Simulation summary

Task: estimate the result of a mean-field microkinetic model on optB88-vdW//rev-vdW-DF2 (worse than guessing on published processes) for thermal ALD of Pt on Pt(111) from Pt(CH3)3Cp, then O2, then H2 (doses: 10 Pa for 2 s then 100 Pa for 10 s then 100 Pa for 10 s, with 5 s purges) (remark: this model missed its lab check; the precursor already loosens a ligand as it lands; the model has no sink for the precursor's carbon, so any that stays limits growth).
Answer: lowest temperature of the ALD window (scanned from 50 to 400 °C) 200 °C